Calculated properties

16-formula-unit rock-salt MgO cell with 2 Y on the Mg sublattice and 1 empty Mg site, 0 K clamped monodomain response, lowest-energy atomic arrangement found, zero-stress geometry in C2, axes a$_{pc}$ ≤ b$_{pc}$ ≤ c$_{pc}$ by GGA-PBEsol (remark: not checked against measurements; r2SCAN+rVV10 misses the rise in permittivity seen in real (Be,Mg)O films) -> permittivity between fields of ±1 MV/cm (along c) 14.5, polarization induced by 1 MV/cm (along c) 1.20 μC/cm², energy density stored at 1 MV/cm (along c) 0.60 J/cm³
(111) MgO/CaO superlattice in the rock-salt structure, R$\bar{3}$m symmetry, 2/2 cation layers per period, zero-stress geometry, a ≤ b ≤ c in pseudocubic notation, single-domain state at constant strain and 0 K by LDA (remark: not checked against measurements; r2SCAN+rVV10 misses the rise in permittivity seen in real (Be,Mg)O films) -> permittivity between fields of ±1 MV/cm (normal to the layers) 12.9, polarization induced by 1 MV/cm (normal to the layers) 1.06 μC/cm², energy density stored at 1 MV/cm (normal to the layers) 0.53 J/cm³
2 Sc_Mg + 2 Li_Mg in 16-formula-unit rock-salt MgO, most stable ordering found, relaxed to zero stress, space group C2/m, pc axes ordered a ≤ b ≤ c, single domain at 0 K, clamped lattice by r2SCAN+rVV10 with PBEsol's Born charges and ε∞ (remark: not checked against measurements; r2SCAN+rVV10 misses the rise in permittivity seen in real (Be,Mg)O films) -> permittivity between fields of ±1 MV/cm (along c) 12.0, polarization induced by 1 MV/cm (along c) 0.97 μC/cm², energy density stored at 1 MV/cm (along c) 0.49 J/cm³
rutile TiO$_2$ with 1 Ti replaced by Ga and 1 by P in a supercell of 16 formula units, lowest-energy configuration found, relaxed to zero stress, space group P1, ideal rutile axes with a ≤ b, single domain at 0 K and constant strain by GGA-PBEsol (remark: the same calculation in r2SCAN+rVV10 missed its lab check; the rutile cell can't hold a distortion that may lower it; seems to include a switch that may be irreversible; the cell is polar, so this may be a frozen ferroelectric's response; undoped rutile TiO2 comes out much too soft) -> permittivity between fields of ±1 MV/cm (along c) 191, polarization induced by 1 MV/cm (along c, in the stiffer sense) 12.66 μC/cm², energy density stored at 1 MV/cm (along c, in the stiffer sense) 6.18 J/cm³, polarization induced by 1 MV/cm (along c, in the softer sense) 21.07 μC/cm², energy density stored at 1 MV/cm (along c, in the softer sense) 7.77 J/cm³
rutile-phase TiO$_2$ containing 1 La in place of Ti and 1 Cl in place of O per 16 formula units, most stable configuration found, fully relaxed cell, monoclinic Cm, parent rutile axes with a ≤ b, monodomain, constant strain, T = 0 K by GGA-PBEsol (remark: the same calculation in r2SCAN+rVV10 missed its lab check; the rutile cell can't hold a distortion that may lower it; functionals disagree on whether it's polar; the cell is polar, so this may be a frozen ferroelectric's response; its symmetry isn't settled; undoped rutile TiO2 comes out much too soft) -> permittivity between fields of ±1 MV/cm (along b) 105, polarization induced by 1 MV/cm (along b, in the stiffer sense) 8.62 μC/cm², energy density stored at 1 MV/cm (along b, in the stiffer sense) 3.20 J/cm³, polarization induced by 1 MV/cm (along b, in the softer sense) 9.78 μC/cm², energy density stored at 1 MV/cm (along b, in the softer sense) 4.16 J/cm³
anatase TiO2 with 1 La for Ti and 1 Sb for Ti in 16 formula units, lowest arrangement found, stress-free, space group P1, the ideal anatase cell's axes a ≤ b, single domain at 0 K and fixed strain by r2SCAN+rVV10 with PBEsol's Born charges and ε∞ (remark: this method missed its lab check; functionals give different space groups; seems to include a switch that may be irreversible; the cell is polar, so this may be a frozen ferroelectric's response) -> permittivity between fields of ±1 MV/cm (along b) 75.6, polarization induced by 1 MV/cm (along b, in the stiffer sense) 4.66 μC/cm², energy density stored at 1 MV/cm (along b, in the stiffer sense) 2.31 J/cm³, polarization induced by 1 MV/cm (along b, in the softer sense) 8.55 μC/cm², energy density stored at 1 MV/cm (along b, in the softer sense) 2.73 J/cm³
(111) CaTiO$_3$/CaZrO$_3$ perovskite SL, P21/c symmetry, 3/1 cation layers per period, zero-stress geometry, a ≤ b ≤ c in pseudocubic notation, single-domain state at constant strain and 0 K by LDA (remark: the same calculation in r2SCAN+rVV10 missed its lab check; r2SCAN+rVV10 overestimates undoped CaTiO3's permittivity) -> permittivity between fields of ±1 MV/cm (normal to the layers) 84.4, polarization induced by 1 MV/cm (normal to the layers) 7.39 μC/cm², energy density stored at 1 MV/cm (normal to the layers) 3.60 J/cm³